{"formula": "Pb2HfSnO6", "sg": "P4/mmm, tetragonal", "case": "at 5 GPa", "xc": "SevenNet-0 (machine-learned potential)", "lowest optical phonon frequency at Γ (imaginary shown as negative) [cm-1]": -104.7}
{"formula": "MgNiO2", "sg": "R-3m, rhombohedral", "xc": "PET-OMat-S (machine-learned potential)", "lowest optical phonon frequency at Γ (imaginary shown as negative) [cm-1]": 225.7}
{"formula": "Ge5C7", "sg": "P3m1", "xc": "PBE", "lowest optical phonon frequency at Γ (imaginary shown as negative) [cm-1]": 39.53}
{"formula": "AlIn5N6", "sg": "Cm, monoclinic", "xc": "SevenNet-l3i5 (machine-learned potential)", "lowest optical phonon frequency at Γ (imaginary shown as negative) [cm-1]": 87.34}